compound	symmetry	method	remark	result
SrMgS2O8	P-3m1	MACE-MPA-0 (machine-learned potential)	-	wavenumber of the lowest-lying optical phonon at the Brillouin zone centre (negative if imaginary) -69.85 cm-1
FeMoAl	P-3m1	PBEsol	not the ground state	formation enthalpy -0.1 eV/atom